DFT results

At the r²SCAN level, the (01-12) surface plane of tistarite (titanium sesquioxide) (terminated by O over Ti) shows an E_vac − EF of 2.9 eV. Measurements on Ti2O3 (R-3c) find a work function of 3.9 eV (single crystal, (10-12) face, UHV cleaved). According to r²SCAN, tetragonal La2CuAuAl6 (001) in P4mm (terminated by Au over 2 Al) has an E_vac − EF of 4.6 eV. According to r²SCAN, hexagonal ScAgGe (0001) in P-62m (terminated by Ag3Ge2 over Sc3Ge) has an E_vac − EF of 4.7 eV. According to r²SCAN, orthorhombic CoIrZn6 (010) in Pmm2 (terminated by 2 Zn over IrZn) has an E_vac − EF of 4.0 eV. According to r²SCAN, antiperovskite Dy3InN (111) (terminated by N over Dy3In) has an E_vac − EF of 4.2 eV. According to r²SCAN, tetragonal MgPtNbO6 (001) in P4_2nm (terminated by MgO2 over NbO2) has an E_vac − EF of 6.2 eV. At the r²SCAN level, the (111) surface of VZn3 in P4/mmm (ending in VZn3 over VZn3) shows an E_vac − EF of 4.3 eV. According to r2SCAN+rVV10, orthorhombic Ba2SnSbSe5 (100) in Cmc2_1 (terminated by Ba2SnSbSe5 over Ba2SnSbSe5) has an E_vac − EF of 4.6 eV. At the r²SCAN level, tetragonal CuMnFeS4 (100) in P4_122 (terminated by half a plane of S over half a plane of Mn, half a plane of S and Cu2MnFeS4) shows an E_vac − EF of 5.4 eV. According to r²SCAN, cubic Laves phase ThRu2 (100) (terminated by Th over 2 Ru) has an E_vac − EF of 3.0 eV. According to r²SCAN, NdFe4Sb12 skutterudite (110) (terminated by half a plane of Sb over Fe2Sb2) has an E_vac − EF of 4.6 eV. According to r²SCAN, tetragonal EuIrSi3 (001) in I4mm (terminated by half a plane of Eu over Si) has an E_vac − EF of 3.0 eV.